* wurtzite InN (space group P63mc), Pt on In's site: DFT-r2SCAN Bader charge of the Pt atom in charge state +3 1.17 e, Bader charge of the Pt atom in charge state +2 1.05 e
* zinc-blende BN, Pt interstitial defect (Pt<sub>i</sub>): DFT-r2SCAN (remark: this charge state isn't settled) Bader charge of the Pt atom in charge state +3 -0.17 e